## Li2BaAg (P4/nmm)
DFT (r2SCAN) results
ρ$_{calc}$: 3.53 g/cm3
cohesive energy (E$_{coh}$): 2.08 eV atom⁻¹
D(E$_F$): 0.612 per eV per atom

## F$_6$NaRb$_2$Tl (Fm$\bar{3}$m, No. 225)
hybrid DFT (HSE06) results
calculated bandgap: 5.70 eV

## Ac2PbBiSb3 (P-4m2)
r2SCAN+rVV10 results
magnetic moment per atom: 0.00 μB per atom

## Au$_2$Cl$_6$Th (Ibam, No. 72)
r2SCAN+rVV10 results
ΔH$_f$: -1.47 eV atom⁻¹

## FeLaLiTe$_3$ (Cmcm, No. 63)
a test of r2SCAN's magnetic order (no splitting calculated) results
average altermagnetic spin splitting (HSE06): 0.000 eV

## Cl$_6$CrNb (C2/m, No. 12)
r2SCAN+U+rVV10 results
remark: the magnetic order is undecided
magnetic moment per atom: 0.38 μB per atom

## Rb$_3$S$_4$Ta (I$\bar{4}$3m, No. 217)
DD-r2SCANH with spin-orbit coupling results
calculated bandgap: 4.79 eV

## CaNi$_3$Si$_2$ (P6/mmm, No. 191)
DFT (r2SCAN) results
ΔH$_f$: -0.59 eV atom⁻¹

## CsAuI2Br (I4/mmm)
hybrid DFT (HSE06) results
calculated bandgap: 0.76 eV

## Ra3PtSn (Pnma)
DFT (r2SCAN) results
ρ$_{calc}$: 7.24 g/cm3
decomposition energy ΔE$_d$ (compound minus competing phases): 21 meV atom⁻¹
cohesive energy (E$_{coh}$): 3.33 eV atom⁻¹
D(E$_F$): 0.06 per eV per atom

## Be$_4$C$_3$Nb (R$\bar{3}$m, No. 166)
DFT (r2SCAN) results
ΔH$_f$: -0.33 eV atom⁻¹

## BiIrSe (P21/c)
DFT (r2SCAN) results
magnetic moment per atom: 0.00 μB per atom

## Li$_3$NaO$_8$S$_2$ (P$\bar{1}$, No. 2)
hybrid DFT (HSE06) results
calculated bandgap: 7.26 eV

## AsMn$_2$NY (Cmcm, No. 63)
DFT (r2SCAN) results
V/N: 15.0 Å3/atom

## LaNi$_3$P$_2$ (P6/mmm, No. 191)
DFT (r2SCAN) results
magnetic moment per atom: 0.00 μB per atom

## Br$_6$O$_2$Rb$_8$ (I4/mmm, No. 139)
DFT (r2SCAN) results
r2SCAN electronic dielectric constant: 2.31